Computed values

PBEsol+SOC gives cubic PtCu3Al4 [Im-3m] a computed band-gap energy of 0.0 eV.
vdW-DF2 gives orthorhombic Ca4ZnCu5Sn2 [Amm2] a computed band-gap energy of 0.0 eV.